First-principles data

## NbW (Cmmm)
WC results
bulk modulus B: 256 GPa

## Ba2ScGaO4F2 (I4/mmm, #139), (110)-plane biaxial strain: +1%
DFT-LDA results
strain energy per atom: 1.722 meV per atom
⟨σ∥⟩ (tension positive): 2.300 GPa

## double perovskite Ba2LuNbO6
PET-OMat-S (machine-learned potential) results
volume: 15.1 Å³/atom

## hcp Fe (P63/mmc, #194)
DFT (PBEsol) results
electronic DOS in a window of about ±0.2 eV centered on the Fermi energy: 1.182 states/eV per atom
mean magnitude of the group velocity on the Fermi surface: 3.789 10⁵ m/s
G_VRH: 207.4 GPa
isotropic Young's modulus in the Voigt–Reuss–Hill (VRH) scheme: 513.0 GPa
c11: 605.0 GPa
c12: 195.1 GPa
measured: Fe (α, Im-3m): shear modulus 82 GPa (293 K), Young's modulus 210 GPa (293 K)

## HfZrSe4 (P-3m1), +2.4% shear strain between [1-100] and [11-20]
r2SCAN meta-GGA results
theoretical band gap: 0.37 eV

## TaVS5 (I4mm, #107), at p = 3 GPa
DFT (PBEsol) results
electronic DOS in a window of about ±0.2 eV centered on the Fermi energy: 0.533 states/eV per atom

## Zr2CSn MAX phase, (0001)-plane biaxial strain: -0.75%
r2SCAN meta-GGA results
volume: 17.9 Å³/atom

## WSiC2 (P3m1, #156)
DFT (PBEsol) results
ΔHf: 0.20 eV/atom